Simulation summary

compound, system, theory, remark, result
amorphous MoO3 with 4.1 × 10¹⁴ OH/cm² (model of Mo native oxide), "tetrakis(dimethylamido)hafnium adsorbed on a full inhibitor layer of pyridine (bound by pyridine → C5H4N* + H*; 2.0 per nm²), 1.46 nm² supercell", transition-state theory on r²SCAN+rVV10, not checked against measurements; one patch of a glass that a learned potential made; with estimated vibrations, Arrhenius activation energy of molecular desorption at 250 °C 0.93 eV; log10 of the pre-exponential factor for molecular desorption in s⁻¹ at 250 °C 19.1; log10 of the rate constant for non-dissociative desorption in s⁻¹ at 150 °C 8.0; log10 of the rate constant for non-dissociative desorption in s⁻¹ at 250 °C 10.1; log10 of the rate constant for non-dissociative desorption in s⁻¹ at 350 °C 11.6
"a-HfO2 surface terminated by OH (6.7 nm⁻²), with Ru(PhEt)(Et-chd) anchored through Ru to the O of a surface O-H group whose H has moved to the Et-chd ligand", "reaction Ru(PhEt)(Et-chd·H)* + H2 → RuH(PhEt)* + Et-chd·H2, 10 Pa gas pressure, 1.19 nm² cell", transition-state theory on r²SCAN+rVV10, not checked against measurements; a lower path may exist; one patch of a glass that a learned potential made; the precursor's own reaction is doubtful; the saddle may be that of another motion, "Arrhenius activation energy of the reaction from the adsorbed state at 250 °C 1.07 eV; log10 of the frequency factor for reaction of the adsorbed molecule in s⁻¹ at 250 °C 11.9; log10 of the first-order rate constant for reaction of the adsorbed species, in s⁻¹, at 250 °C 1.6; log10 of the reverse rate constant in s⁻¹ at 250 °C 12.3; base-10 logarithm of the reactive sticking coefficient, 250 °C -11.3"
"native oxide of Co metal (wurtzite CoO(0001) model, 5.7 bridging OH groups per nm²)", "reaction C3H9Si* + H2O → C3H10OSi + H* at a full inhibitor layer of (dimethylamino)trimethylsilane (bound by SiMe3(NMe2) + H* → SiC3H9* + C2H7N; 2.8 per nm²), 10 Pa gas pressure, 1.40 nm² cell", transition-state theory on optB88-vdW//r²SCAN+rVV10, r2SCAN+rVV10 missed its lab check on layers' densities and losses; a higher saddle may lie on the way; a lower path may exist; includes a rearrangement of the surface; the saddle covers only part of the step; this method nearly closes the oxide's gap; with estimated vibrations, "log₁₀ of the net reaction rate per surface site (s⁻¹) at 150 °C, side reactions ignored -10.0; log₁₀ of the net reaction rate per surface site (s⁻¹) at 250 °C, side reactions ignored -8.0; log₁₀ of the net reaction rate per surface site (s⁻¹) at 350 °C, side reactions ignored -6.7; log₁₀ of the net reaction rate per surface site (s⁻¹) at 450 °C, side reactions ignored -5.7"
bare copper(111), "reaction Ru(EtCp)2 → C14H17Ru* + H* (by C-H scission; Ru(EtCp)2 = bis(ethylcyclopentadienyl)ruthenium) at a full inhibitor layer of butyl(dimethylamino)dimethylsilane (bound by SiMe2(nBu)(NMe2) → SiC8H20N* + ½ H2; 1.3 per nm²), less one molecule per cell,, 1.48 nm² supercell", rev-vdW-DF2//r²SCAN+rVV10, "not checked against measurements; an unconfirmed saddle; the inhibitors move aside, over an unknown barrier", "saddle-point energy relative to the isolated reactants 0.78 eV; activation barrier from the adsorbed state 1.73 eV; change in transition-state energy on inhibition, inhibited minus uninhibited, most favourable site on each surface 0.44 eV"
bare platinum(111), "reaction Hf(NMe2)4 → C8H23HfN4* + H* (by C-H scission; Hf(NMe2)4 = tetrakis(dimethylamido)hafnium) at a full inhibitor layer of butanal (bound by butanal → C4H7O* + ½ H2; 5.4 per nm²), 1.67 nm² supercell", optB88-vdW//r²SCAN+rVV10, "not checked against measurements; a product has no bond to the surface, and might desorb; the inhibitors move aside, over an unknown barrier; the reference layer relaxed to a lower form", "reaction energy with the products still adsorbed, referenced to the separated reactants 0.57 eV"
"Si0.5Ge0.5(100), with OH on each dimer's Si and H on its Ge, on alternate sides of the row", "MoCl5 adsorbed on a full inhibitor layer of (dimethylamino)trimethylsilane (bound by SiMe3(NMe2) + H* → SiC3H9* + C2H7N; 3.3 per nm²), 1.22 nm² cell", optB88-vdW//r²SCAN+rVV10, not checked against measurements; one random arrangement of the alloy, "molecular adsorption energy, E(surface + molecule) − E(surface) − E(molecule) -0.90 eV"
"disordered RuO2 layer on Ru(0001), with 3.8 OH per nm² (a model of ruthenium's native oxide)", "reaction O-H* + Ru(acac)3 → O-Ru(acac)2* + Hacac (Ru(acac)3 = tris(acetylacetonato)ruthenium), 1.57 nm² cell", rev-vdW-DF2//r²SCAN+rVV10, r2SCAN+rVV10 missed its lab check on barriers; its electronic state is in doubt; one patch of a glass that a learned potential made, activation barrier from the adsorbed state 1.21 eV; saddle-point energy relative to the isolated reactants -0.20 eV
bare tantalum(110), "reaction MoF6 → MoF4* + F* + F* (in which further bonds part too), 1.23 nm² supercell", rev-vdW-DF2//r²SCAN+rVV10, "r2SCAN+rVV10 missed its lab check on barriers; a higher saddle may lie on the way; a lower path may exist; from a constrained structure, not a true saddle; its electronic state is in doubt; other bonds change too; the path was followed in a higher electronic state", saddle-point energy relative to the isolated reactants -3.13 eV
bare WC(0001) with an outermost W layer, "reaction HfCl4 → HfCl3* + Cl* at a full inhibitor layer of aniline (bound by aniline → C6H6N* + ½ H2; 3.4 per nm²), 10 Pa gas pressure, 0.88 nm² cell", transition-state theory on r²SCAN+rVV10, "not checked against measurements; the inhibitors move aside, over an unknown barrier; the layer has a lower form; with estimated vibrations", "log₁₀ of the net reaction rate per surface site (s⁻¹) at 150 °C, side reactions ignored -4.0; log₁₀ of the net reaction rate per surface site (s⁻¹) at 250 °C, side reactions ignored -3.4; log₁₀ of the net reaction rate per surface site (s⁻¹) at 350 °C, side reactions ignored -2.9"
"amorphous WO3 with 4.1 OH per nm² (a model of tungsten's native oxide), carrying the product of O-H* + Ru(EtCp)(dmpd) → O-Ru(EtCp)* + Hdmpd", "H2 adsorbed, 1.46 nm² cell", r²SCAN+rVV10, not checked against measurements; one patch of a glass that a learned potential made; the precursor's own reaction is doubtful, "molecular adsorption energy, E(surface + molecule) − E(surface) − E(molecule) -0.47 eV"
clean (100) surface of TiC, "reaction Hf(NMe2)4 → C8H23HfN4* + H* (by C-H scission; Hf(NMe2)4 = tetrakis(dimethylamido)hafnium) at a full inhibitor layer of butanethiol (bound by BuSH → C4H9S* + H*; 2.5 per nm²), less one molecule per cell,, 1.21 nm² supercell", rev-vdW-DF2//r²SCAN+rVV10, not checked against measurements, "saddle-point energy relative to the isolated reactants 0.28 eV; change in transition-state energy on inhibition, inhibited minus uninhibited, most favourable site on each surface 1.50 eV; reaction energy with the products still adsorbed, referenced to the separated reactants 0.22 eV"
amorphous SiO2 with 4.1 OH per nm², "reaction O-H* + Ru(EtCp)2 → O-Ru(EtCp)* + EtCpH (Ru(EtCp)2 = bis(ethylcyclopentadienyl)ruthenium) at a full inhibitor layer of (dimethylamino)dimethyl(3,3,3-trifluoropropyl)silane (bound by SiMe2(C2H4CF3)(NMe2) + H* → SiC5H10F3* + C2H7N; 2.1 per nm²), 1.45 nm² cell", r²SCAN+rVV10, an unconfirmed saddle; one patch of a glass that a learned potential made; the slab has a lower form, "TS bond length of the reacting H–C pair 1.37 angstrom; TS bond length of the reacting Ru–O pair 2.24 angstrom; TS bond length of the reacting O–H pair 1.22 angstrom; shortest of 5 reacting Ru–C distances in the TS geometry 2.15 angstrom; reacting Ru-C distance at the transition state, longest of 5 3.03 angstrom"